Simulation summary

When Mo6InTe6 (No. 12) is calculated with r2SCAN+rVV10, the N(E_F) is 0.39 per eV per atom.

When Pd7As2Te (No. 139) is calculated with r2SCAN, the N(E_F) is 0.47 per eV per atom.